We ran HSE06 hybrid DFT on rhombohedral Ba1 Cu2 In1 (R-3m, No. 166) (on the lattice of BaPt2In) and found that its calculated band gap is 0.00 eV.